B3LYP-D4/C-PCM with 12 explicit outer waters run on aqueous [VO2(C3H2O4)(H2O)]⁻, trigonal bipyramidal, singlet, ligand bound by 2 carboxyl O; ligand, in any protonation state: malonate finished: average distance from vanadium to the coordinated carboxyl oxygen = 1.947 angstrom, V–oxo bond length (avg.) = 1.627 angstrom, d_avg(V–OH₂) = 2.047 angstrom, number of hydrogen bonds donated to outer-sphere water molecules = 2, hydrogen-bond number NHB (donor: outer waters, acceptor: solute) = 6